Calculated properties

Formula  Space group  Case  Functional  Cell volume per atom [Å^3/atom]
BaHfP$_{2}$O$_{8}$  C2/m  -  r2SCAN  14.9
Ni$_{2}$Ga$_{2}$Ge  P$\bar{3}$m1  -  SevenNet-0 (machine-learned potential)  14.2
CdPbGeO$_{4}$  Pmc2$_{1}$  -0.8% biaxial strain in the (100) plane  HSEsol+SOC  13.3
Zr$_{2}$AuZn  I4/mmm  -  LDA  17.7